Computed values

At the LAK on r2SCAN geometries level, an O atom (bonded to 1 In and 2 Ga; 3.09 Å from the defect) at an O vacancy holding one H (charge +1; as H on metal; the missing O was bonded to 3 In and 1 Ga; nearest metals In at 2.1 Å, In at 2.2 Å, Ga at 2.3 Å, In at 2.3 Å and Ga at 3.3 Å) in non-crystalline InGaZnO4 (remark: such values missed their lab check; a learned potential made the glass) shows a ¹⁷O NMR quadrupolar coupling parameter C_Q of 2.79 MHz.